Compound & System & Method & Remark & Result \\
\hline
clean Cu(110) & reaction [C6H6N]* + MoO2Cl2 → Cl* + [C6H6N]MoO2Cl at a full inhibitor layer of aniline (bound by aniline → C6H6N* + ½ H2; 3.7 per nm²), 1.08 nm² supercell & optB88-vdW//r2SCAN+rVV10 & not checked against measurements & reaction energy (from the separated reactants to the separated products) -0.14 eV \\
TiN(100) (clean surface) & reaction C2H5O* → C2H4O + H* at a full inhibitor layer of ethanol (bound by EtOH → C2H5O* + ½ H2; 6.7 per nm²), 1.78 nm² supercell & r2SCAN+rVV10 & this method missed its lab check on layers' densities and losses; other bonds change too; the reference surface relaxed to a lower form & reaction energy (to the adsorbed products) 1.67 eV; reaction energy (to the separated products) 2.98 eV; desorption energy of the gaseous product 1.31 eV \\
amorphous Si$_3$N$_4$ with 4.3×10¹⁴ cm⁻² NH$_2$ and 4.3×10¹⁴ cm⁻² NH & reaction N-H* + Al(iBu)3 → N-Al(iBu)2* + isobutane (Al(iBu)3 = triisobutylaluminium), 2.33 nm² supercell & HSE06-D3(BJ)//r2SCAN+rVV10 & not checked against measurements; its edge-sharing tetrahedra may be unusually reactive; one patch of a glass that a learned potential made; the slab has a lower form & reaction energy (from the separated reactants to the adsorbed products) -3.07 eV; reaction energy (from the separated reactants to the separated products) -2.59 eV; reaction energy (from the separated reactants to the separated products, with the surface annealed) -2.69 eV; desorption energy of the gaseous product 0.48 eV \\
native cobalt oxide, modelled as wurtzite CoO(0001) with 5.7 bridging OH/nm² & reaction O-H* + Ru(tmm)(CO)3 → O-Ru(CO)3(tmm·H)* (Ru(tmm)(CO)3 = tricarbonyl(trimethylenemethane)ruthenium) at a full inhibitor layer of butylphosphonic acid (bound by BuPO3H2 → PC4H10O3* + H*; 2.8 per nm²), 1.40 nm² supercell & rev-vdW-DF2//r2SCAN+rVV10 & not checked against measurements; a product has no bond to the surface, and might desorb; a surface atom is drawn up, over an unknown barrier; other bonds change too; this method nearly closes the oxide's gap & reaction energy (from the separated reactants to the adsorbed products) -0.36 eV \\
clean Ru(0001) & reaction HfCp2Me2 → C12H15Hf* + H* (by C-H scission; HfCp2Me2 = bis(cyclopentadienyl)dimethylhafnium) at a full inhibitor layer of bis(dimethylamino)dimethylsilane (bound by SiMe2(NMe2)2 → SiC6H17N2* + ½ H2; 1.9 per nm²), 1.57 nm² supercell & r2SCAN+rVV10 & not checked against measurements; the inhibitors move aside, over an unknown barrier & reaction energy (from the separated reactants to the adsorbed products) -0.16 eV \\
amorphous MoO3 with 4.1 OH per nm² (a model of molybdenum's native oxide), carrying the product of Ru(chd)(CO)3 → Ru(chd)(CO)2* + CO & reaction Ru(chd)(CO)2* + H2 → Ru(chd)(CO)2(H2) (which leaves the surface), 1.46 nm² supercell & r2SCAN+rVV10 & not checked against measurements; one patch of a glass that a learned potential made; the precursor's own reaction is doubtful & reaction energy (from the separated reactants to the separated products) 1.19 eV \\
OH/H-terminated Si(100)-(2×1) (one of each per dimer, all OH on the same side of the dimer row) & reaction Si-H* + MoCl5 → Si-MoCl4* + HCl, 1.18 nm² supercell & rev-vdW-DF2//r2SCAN+rVV10 & not checked against measurements & reaction energy (from the separated reactants to the adsorbed products) -0.33 eV; reaction energy (from the separated reactants to the separated products) -0.42 eV \\
amorphous SiO$_2$ surface with an OH density of 4.1 nm⁻² & reaction O-H* + Mo(NMe2)4 → O-Mo(NMe2)3* + HNMe2 (Mo(NMe2)4 = tetrakis(dimethylamido)molybdenum) at a full inhibitor layer of bis(dimethylamino)dimethylsilane (bound by SiMe2(NMe2)2 + H* → SiC4H12N* + C2H7N; 2.1 per nm²), 1.45 nm² supercell & rev-vdW-DF2//r2SCAN+rVV10 & not checked against measurements; one patch of a glass that a learned potential made; the slab has a lower form & reaction energy (from the separated reactants to the adsorbed products) 0.08 eV; reaction energy (from the separated reactants to the separated products) 0.46 eV \\
amorphous HfO$_2$ surface with an OH density of 6.7 nm⁻² & reaction O-H* + Hf(NMe2)4 → O-Hf(NMe2)3* + HNMe2 (Hf(NMe2)4 = tetrakis(dimethylamido)hafnium) at a full inhibitor layer of (3-aminopropyl)triethoxysilane (bound by APTES + H* → SiC7H18NO2* + C2H6O; 1.7 per nm²), 1.19 nm² supercell & ωB97M-V//r2SCAN+rVV10 & not checked against measurements; one patch of a glass that a learned potential made & reaction energy (from the separated reactants to the adsorbed products) -0.36 eV \\
Ge(100)-2×1:H, with a single H on every dimer atom & reaction Ge-H* + HfCl4 → Ge-Cl* + HfHCl3, 1.28 nm² supercell & optB88-vdW//r2SCAN+rVV10 & not checked against measurements & reaction energy (from the separated reactants to the adsorbed products) 0.40 eV; reaction energy (from the separated reactants to the separated products) 1.19 eV; desorption energy of the gaseous product 0.80 eV \\
bare cubic TaN(100), distorted & reaction aniline → NHPh* + H* (by N-H scission, on the surface's metal atoms), 1.54 nm² cell & RPBE//r2SCAN+rVV10 & not checked against measurements; a structure isn't fully relaxed; its electronic state is in doubt; the ideal slab's distortion is peculiar to this cell & reaction energy (from the separated reactants to the adsorbed products) -0.75 eV \\
amorphous WO3 with 4.1 OH per nm² (a model of tungsten's native oxide), carrying the product of O-H* + Ru(EtCp)(NC4H4) → O-Ru(EtCp)* + pyrrole & reaction Ru(EtCp)* + H2 → RuH* + EtCpH, 1.46 nm² supercell & rev-vdW-DF2//r2SCAN+rVV10 & not checked against measurements; one patch of a glass that a learned potential made; the reference surface relaxed to a lower form & reaction energy (from the separated reactants to the adsorbed products) 0.28 eV; reaction energy (from the separated reactants to the separated products, with the surface annealed) 2.61 eV \\
clean W(110) & reaction Mo(MeCp)(CO)2(NO) → O* + C8H7MoNO2* (Mo(MeCp)(CO)2(NO) = dicarbonyl(methylcyclopentadienyl)(nitrosyl)molybdenum) at a full inhibitor layer of aniline (bound by aniline → C6H6N* + ½ H2; 2.7 per nm²), 1.48 nm² supercell & optB88-vdW//r2SCAN+rVV10 & not checked against measurements; a product has no bond to the surface, and might desorb & reaction energy (from the separated reactants to the adsorbed products) -2.64 eV \\
bare CoSi$_2$(111) slab with a Si-Co-Si top trilayer & reaction [C4H9S]* + Hf(NMe2)4 → NMe2* + [C4H9S]Hf(NMe2)3 (Hf(NMe2)4 = tetrakis(dimethylamido)hafnium) at a full inhibitor layer of butanethiol (bound by BuSH → C4H9S* + H*; 3.6 per nm²), 1.10 nm² supercell & r2SCAN+rVV10 & not checked against measurements & reaction energy (from the separated reactants to the separated products) 0.64 eV \\
GaN(0001) with 3/4 ML OH and 1/4 ML H$_2$O on the top-layer Ga atoms & reaction O-H* + MoO2Cl2 → O-MoOCl2(OH)*, 1.05 nm² supercell & optB88-vdW//r2SCAN+rVV10 & not checked against measurements; other bonds change too; the polar slab has an unscreened field; the slab has a lower form & reaction energy (from the separated reactants to the adsorbed products) -0.84 eV \\
clean Mo(110) & reaction [C7H5O2]* + MoCl5 → Cl* + [C7H5O2]MoCl4* at a full inhibitor layer of benzoic acid (bound by PhCOOH → C7H5O2* + ½ H2; 2.0 per nm²), 1.54 nm² supercell & optB88-vdW//r2SCAN+rVV10 & not checked against measurements & reaction energy (from the separated reactants to the adsorbed products) -1.77 eV \\
Si0.5Ge0.5(100)-(2×1), with one H on each dimer atom & reaction Si-H* + SiCl4 → Si-Cl* + SiHCl3, 1.22 nm² cell & optB88-vdW//r2SCAN+rVV10 & not checked against measurements; one random arrangement of the alloy & reaction energy (from the separated reactants to the adsorbed products) -0.58 eV; reaction energy (from the separated reactants to the separated products) -0.16 eV; desorption energy of the gaseous product 0.42 eV \\
amorphous Al2O3 with 7.2 OH per nm² & reaction C8H11O2Si* + H* → C6H6 + C2H6O2Si* at a full inhibitor layer of trimethoxy(phenyl)silane (bound by SiPh(OMe)3 + H* → SiC8H11O2* + CH4O; 1.8 per nm²), 1.11 nm² cell & rev-vdW-DF2//r2SCAN+rVV10 & r2SCAN+rVV10 missed its lab check on layers' densities and losses; one patch of a glass that a learned potential made; the gaseous product is hardly bound there; the slab has a lower form & reaction energy (to the adsorbed products) 1.34 eV \\